When CuScSe2 [#123] is calculated with DFT-PBEsol, the cell volume per atom is 18.7 Å^3/atom.
When SSe2Sr3 [#71] is calculated with PET-OMat-S (machine-learned potential), the cell volume per atom is 30.1 Å^3/atom.